formula	symmetry	system	theory	result
SrGa4O7	C2/c	-	MACE-MPA-0+D3(BJ) (machine-learned potential)	E_form -2.30 eV per atom
CaPtGeSi2	I4mm	-	HSE06	bulk modulus 106 GPa
tetragonal Ag₂CuSiTe₄	I4̄2m	[001] axis strained uniaxially by +3%	HSE06	calculated band-gap energy 0.00 eV
tetragonal Al₄GaN₅	I4̄	10 GPa	r²SCAN	V/N 10.1 Å³/atom
Ni₂O₄Si spinel	-	-	optB88-vdW	net spin moment 0.57 μB/atom
CdSn4S5	R-3m	-	MACE-MPA-0 (machine-learned potential)	bulk modulus 61 GPa
CsCl-type AlPd	-	(001) in-plane biaxial strain of +2.4%	EAM (force field)	V/N 15.6 Å³/atom
orthorhombic GeLaRhY	Amm2	-	MS-B86bl	V/N 23.8 Å³/atom